First-principles data

## Sn2Ge2S4TeSe3, atomically thin sheet
DFT-PBEsol results
ΔE_mix vs. isostructural 2D SnGeS2Se2 and 2D SnGeS2Te2: 15.85 meV per atom